When the etch step (*Si)2(*SiF)Si• + CH2F2(g) → (*Si)2(*SiF)SiF + CH2F(g) (the dangling bond taking F from CH2F2) on Si(100)-(2×1), with one F on each dimer atom (1.18 nm² cell) is calculated with r²SCAN+rVV10 (remark: its k-points omit Γ, so the gap may be too wide), the calculated energy gap E_g of the thin slab with its surface states prior to the reaction is 1.09 eV, the calculated gap between the highest occupied and lowest unoccupied levels of the thin slab at the TS, including surface states is 0.14 eV and the calculated thin-slab E_gap incl. surface states after reaction and desorption of any volatile product is 1.43 eV.
We ran B3LYP-D4/C-PCM on the Ge-Si bond-breaking step in wet etching of SiGe (modeled by the Ge(SiH3)F2-SiH3 cluster) by liquid water (extra explicit H2O: 3, medium: pure water, mechanism: direct with no adduct) (remark: this method missed its lab check; ωB97M-V's barriers for Ge and SiGe are far above those from measured etch rates) and found that its free energy rise between the two structures that determine the ωB97M-V barrier (25 °C) is 174.7 kJ mol⁻¹.